First-principles data

Within BEEF-vdW on rescaled rev-vdW-DF2 geometries, Cu in place of one Si atom 0.6 Å below the Ni-terminated δ-Ni2Si(100) surface (axes b < a < c) (remark: the same calculation in rev-vdW-DF2 missed its lab check on pure metals; the clean slab may be magnetic) is found to have a reaction energy ΔE for host + Cu(s) → Cu-substituted host + Si(s) of 1.85 eV.
A random distribution of O on the N sublattice of ditungsten nitride in I4₁/amd (36% of N sites, equivalent to 12.0 per 100 total lattice sites) was studied in DFT (PBEsol), where its d_min(O–O) equals 2.38 angstrom, its minimum interatomic distance r_min for O-N pairs equals 2.52 angstrom, its minimum interatomic distance r_min for O-W pairs equals 2.00 angstrom, its d_min(N–N) equals 2.72 angstrom, its minimum interatomic distance r_min for N-W pairs equals 2.02 angstrom and its d_min(W–W) equals 2.60 angstrom.
A Cl atom (bonded to Hf; one of 4 alike) of intact adsorbed HfCl4 on Si(100)-(2×1), with one NH2 and one H on each dimer, and every NH2 on the same side of the row (coverage 0.85 per nm²) was studied in r2SCAN ΔSCF on r2SCAN+rVV10 geometries (remark: not checked against measurements), where its ΔBE(Cl 2p3/2) vs. Cl bonded to Hf in HfCl₄(g) equals -3.42 eV, its Cl 2p3/2 BE shift, initial-state part (reference: Cl bonded to Hf in gas-phase HfCl₄) equals -2.17 eV and its final-state contribution to the Cl 2p3/2 core-level shift relative to Cl bonded to Hf in gas-phase HfCl₄ equals -1.25 eV.
Nitrogen replacing oxygen in baddeleyite-type hafnium oxide (charge +2, spin 1/2, on the O site with 3 Hf at a mean 2.08 Å, about C1 symmetry, nucleus: O with 3 Hf at 2.05 to 2.11 Å, 2.71 Å from the atom with the most spin) was studied in PBEsol on HSE06 geometries, where its ¹⁷O isotropic hyperfine coupling constant equals -7.91 MHz, its ¹⁷O dipolar hyperfine coupling T (A∥ = a_iso + 2T) equals -6.43 MHz, its e²qQ/h for ¹⁷O equals -0.71 MHz and its net unpaired spin inside the atomic Voronoi polyhedron equals 0.040 electrons.